Simulation summary

When the B_Si defect in beta-silicon nitride (space group P6₃/m) (charge -1, atom: N with 1 B at 1.62 Å and 2 Si at 1.72 Å, 1.6 Å from the defect) is calculated with PBEsol ΔSCF on r2SCAN geometries (remark: such values missed their lab check), the core-level N 1s binding-energy shift (relative to the same site in the perfect crystal) is -0.97 eV and the core-level N 1s binding-energy shift (relative to the mean over N's sites in the perfect crystal) is -0.88 eV.
We ran r2SCAN ΔSCF on r2SCAN+rVV10 geometries on an N atom (in H4NSi3; bonded to 3 Si, and to 2 Ru of the surface) of reacted trisilylamine (split into H4NSi3 (on O and Ru) and 5 × H (on Ru)) on (0001) face of ruthenium with 25% of its hcp hollows filled by oxygen in a 2×2 superstructure (surface coverage 0.99 nm⁻²) (remark: not checked against measurements; other products may be lower) and found that its core-level N 1s binding-energy shift (relative to N bonded to 3 Si in gaseous SiH3(NSi2H6), after adding the adsorbate-free surface's work function) is -1.36 eV, its initial-state part of the N 1s shift (relative to N bonded to 3 Si in gaseous SiH3(NSi2H6), after adding the adsorbate-free surface's work function) is 2.07 eV and its final-state (screening) part of the N 1s shift (relative to N bonded to 3 Si in gaseous SiH3(NSi2H6), after adding the adsorbate-free surface's work function) is -3.43 eV.